Computed values

crystal; space group; functional; calculated bandgap energy [eV]
Cl3CsPb; I4/mcm, tetragonal; HSE06@PBE; 3.1
ordered BeCdSe1.5Te0.5; P3m1, trigonal; PBEsol; 1.1